Computed values

GaPS3Se (P21/c) by r²SCAN+rVV10 → V/N 24.0 Å³ per atom
IK5Sb2 (I4/mcm) by r2SCAN meta-GGA → hole DOS mass 5.09 m_0, vertical energy spacing from the valence band edge to the next band below 0.25 eV, minimum splitting between the top two valence bands near the VBM 0.09 eV, contrast in directionality between electrons and holes 38.3, mean effective mass m* of the heavier charge carrier 3.18 m_0
Te2O3F2 (P-1) by r²SCAN+D4 → static dielectric constant κ 14.1
CdF4K2 (I4/mmm) by DD-r²SCANH with spin-orbit coupling → calculated bandgap energy 9.49 eV